{"formula": "hydroxylated α-cristobalite SiO2(101) (single silanols, 4.9 OH/nm²)", "case": "C atom (in a molecule with no bond to the surface; bonded to N and 3 C) of intact adsorbed tBuNHNH2, coverage = 0.61/nm2", "xc": "PBEsol ΔSCF on r2SCAN+rVV10 geometries", "remark": "its lab check passed, but had no case like this", "BE(C 1s) relative to E_vac of the surface prior to adsorption (single-line experimental calibration) [eV]": 292.15}
{"formula": "β-Si3N4(0001) with 6.0 OH and 6.0 NH per nm²", "case": "C atom (in C12H33N4Zr; bonded to 3 H and N; C-N 1.45 Å) of reacted Zr(NEtMe)4 (turned into C12H33N4Zr (with H from the slab, on O)), coverage 0.67 per nm²", "xc": "r2SCAN ΔSCF on r2SCAN+rVV10 geometries", "remark": "its lab check passed, but had no case like this; the surface is metastable, as it has a lower form; other products may be lower", "BE(C 1s) relative to E_vac of the surface prior to adsorption (single-line experimental calibration) [eV]": 290.53}
{"formula": "clean (001) face of HfO2 in the monoclinic phase", "case": "C atom (bonded to O and Co, and to O of the surface; one of 2 alike) of intact adsorbed CoCp(CO)2, coverage = 0.95/nm2", "xc": "r2SCAN ΔSCF on r2SCAN+rVV10 geometries", "remark": "its lab check passed, but had no case like this; the surface is metastable, as it has a lower form; a bond of the surface opens; less sure, as electrons probably drifted into a level that the hole pulls down", "BE(C 1s) relative to E_vac of the surface prior to adsorption (single-line experimental calibration) [eV]": 292.68}